DFT results

F interstitial at the PtSi(110)/Si(111) interface, 1.3×10¹⁴ per cm² by r2SCAN meta-GGA (remark: another sort of site lies lower; a nearly equal site gives another shift; an idealized interface; this method failed its lab check) → Schottky barrier height for electrons 0.41 eV, p-type SBH 0.36 eV
MgS1−xSex (x = 0.0625)/Zn0.8125Cd0.1875S0.3125Se0.6875 heterojunction on GaAs(001) by HSE06+SOC → conduction band discontinuity ΔEc (positive if higher in Zn0.8125Cd0.1875S0.3125Se0.6875) -0.740 eV, valence band discontinuity ΔEv (positive if higher in MgS0.9375Se0.0625) -1.319 eV, calculated band gap Eg of MgS0.9375Se0.0625 4.348 eV, calculated band gap Eg of Zn0.8125Cd0.1875S0.3125Se0.6875 2.289 eV
YH2 (111)/MgCN2 (01-12) by r2SCAN+rVV10 (remark: this method failed a lab check: work of separation) → ideal work of separation (W_sep) 0.76 J/m^2
Sc5Pb3/ZnO (0001) interface by r2SCAN with HSE06 band edges (remark: this method failed its lab check) → n-type barrier height -0.91 eV, p-type barrier height 3.41 eV
β-Ga2O3/β-In0.25Ga1.75O3 on β-Ga2O3(−201) by a dielectric-dependent hybrid+SOC → conduction band discontinuity ΔEc (positive if higher in β-In0.25Ga1.75O3) -0.035 eV, calculated band gap Eg of β-Ga2O3 5.050 eV, calculated band gap Eg of β-In0.25Ga1.75O3 4.871 eV
Pm-3n Mo3Si(111) on P-6m2 InSe(0001) by r2SCAN+rVV10 → closest atomic contact across the interface 2.58 Å, interfacial dipole -0.24 eV
Hf3Ge2 (100)/Ca4As2O (001) by r2SCAN+rVV10 (remark: this method failed a lab check: work of separation) → ideal work of separation (W_sep) 1.38 J/m^2
rhombohedral MoS2 (0001) grown on ZnSe (110) by r2SCAN+rVV10 with HSE06 band edges → valence band discontinuity ΔEv (positive if higher in MoS2) 0.42 eV, conduction band discontinuity ΔEc (positive if higher in MoS2) -0.51 eV
Fd-3m LaNi2(110) on Pm-3m LaAlO3(110) by r2SCAN+rVV10 with HSE06 band edges (remark: this method failed a lab check: a barrier's change between two metals on one substrate) → n-type barrier height 0.86 eV, p-type barrier height 4.01 eV
I-42d CuInTe2(103) on I-42d AgInSe2(103) by HSE06 hybrid DFT (remark: not checked against measurements) → valence band discontinuity ΔEv (positive if higher in CuInTe2) 0.73 eV, conduction band discontinuity ΔEc (positive if higher in CuInTe2) 0.67 eV
CuSe2 on Ge(001) by r2SCAN with HSE06 band edges (remark: this method failed its lab check) → n-type barrier height 0.26 eV, p-type barrier height 0.40 eV
MgO (100)/PbS (100) by r2SCAN+rVV10 → ideal work of separation (W_sep) 0.51 J/m^2, closest atomic contact across the interface 2.98 Å, interfacial dipole 0.10 eV
AuAl2 (111) contact to MoSe2 monolayer by r2SCAN+rVV10 with HSE06 band edges (remark: this method failed a lab check: a barrier's change between two contacts, against spectra) → n-type barrier height 0.653 eV, p-type barrier height 1.152 eV
YGa2 (10-11) deposited on hexagonal Si3N4 (10-10) by r2SCAN+rVV10 with HSE06 band edges (remark: this method failed a lab check: a barrier's change between two metals on one substrate) → n-type barrier height 3.06 eV, p-type barrier height 2.73 eV
Cmce BaSiN2(010) on Fm-3m CeO2(110) by r2SCAN+rVV10 with HSE06 band edges → valence band discontinuity ΔEv (positive if higher in BaSiN2) 2.15 eV, conduction band discontinuity ΔEc (positive if higher in BaSiN2) 2.81 eV
Fm-3m GeTe(110) on R-3c AlF3(10-14) by r2SCAN+rVV10 with HSE06 band edges → valence band discontinuity ΔEv (positive if higher in GeTe) 7.81 eV, conduction band discontinuity ΔEc (positive if higher in GeTe) -2.65 eV